[DFT (PBEsol)] Nb14VPt (#123), neutral vacant niobium site (site 4 of 5), 32-atom supercell, elemental reference states: formation energy = 3.26 eV
[DFT (PBEsol)] InGa4AlAs5N (#143): E_mix (ref. InGa4AlN6 and InGa4AlAs6, both P3) = 76.64 meV atom⁻¹